tetragonal NiPd2IrGe2 [P-4m2] was studied in WC (remark: doubtful: it includes the strain energy of another functional's geometry), where its formation energy equals -0.40 eV per atom.

Measurements on HfN (B1, Fm-3m) find a formation enthalpy of -88.2 kcal/mol (298 K). zinc-blende HfN was studied in DFT (LDA) (remark: doubtful: it includes the strain energy of another functional's geometry), where its formation energy equals -1.83 eV per atom.

Within revTPSS, rhombohedral AuSbS2 [R3m] (remark: doubtful: it includes the strain energy of another functional's geometry) is found to have a formation energy of 0.14 eV per atom.

triclinic SnHfMg4Si2N8 [P1] was studied in PET-OMAD-S (machine-learned potential), where its formation energy equals -1.09 eV per atom.